r²SCAN+rVV10 gives polar orthorhombic (Pca21) HfO2 with Si on 6.25% of the cation sites (clamped to the polar phase's (001) plane at -3% biaxial strain, in its own lowest orientation, one quasi-random Hf30Si2O64 cell) an effective coordination number of Si of 5.1, a mean bond length of Si of 1.786 Å, an effective coordination number of Hf of 6.5, a mean bond length of Hf of 2.113 Å, an effective coordination number of O of 3.1 and a mean bond length of O of 2.076 Å.
r²SCAN+rVV10 gives tetragonal (P42/nmc) ZrO2 with Si on 6.25% of the cation sites (clamped to the polar phase's (111) plane at +2% biaxial strain, in its own lowest orientation, one quasi-random Zr30Si2O64 cell) (remark: the tetragonal cell is distorted, and is tetragonal only on average) an effective coordination number of Si of 4.0, a mean bond length of Si of 1.668 Å, an effective coordination number of Zr of 6.4, a mean bond length of Zr of 2.139 Å, an effective coordination number of O of 3.0 and a mean bond length of O of 2.078 Å.